Formula	Space group	Case	Theory	Result
HfTiO4	P2/c	Bi substituting for Ti, 25% Bi	PBEsol	net spin moment of the cell 1 μB; largest spin moment on one atom 0.125 μB
MgS	P63mc	(10-10) surface, 7.0 Å film	PBE	calculated smallest direct gap 2.874 eV